First-principles data

Compound, Space group, Case, Theory, Result
h-boron nitride, P63/mmc, +1.5% uniaxial strain along [1-100], GFN1-xTB (tight binding), E_strain 4.888 meV per atom; uniaxial normal stress (compression negative) 11.31 GPa
MgHg2Te3, I-4m2, -0.8% uniaxial strain along [110], PBEsol, E_strain 0.152 meV per atom; uniaxial normal stress (compression negative) -0.173 GPa
GaAl5N6, P31m, +1% biaxial strain in the (11-20) plane, PBE, E_strain 2.614 meV per atom; mean in-plane stress σ_∥ (positive = tensile) 3.854 GPa
half-Heusler ScNiBi, -, -2.4% biaxial strain in the (001) plane, LDA, E_strain 16.68 meV per atom; mean in-plane stress σ_∥ (positive = tensile) -6.098 GPa
cubic rubidium hexafluoromanganate(IV), -, -1.6% biaxial strain in the (111) plane, PET-OMat-S+D3(BJ) (machine-learned potential), E_strain 0.951 meV per atom; mean in-plane stress σ_∥ (positive = tensile) -0.551 GPa
W2As3, C2/m, "+1.6% uniaxial strain along [100], other dimensions held", PET-OMat-S (machine-learned potential), E_strain 3.082 meV per atom; uniaxial normal stress (compression negative) 3.427 GPa
Sr2HfZrO6, P21/c, +0.8% biaxial strain in the (001) plane, PBE, E_strain 1.416 meV per atom; mean in-plane stress σ_∥ (positive = tensile) 2.250 GPa
monoclinic copper germanium sulfide, -, +1% biaxial strain in the (001) plane, PBEsol, E_strain 1.715 meV per atom; mean in-plane stress σ_∥ (positive = tensile) 1.665 GPa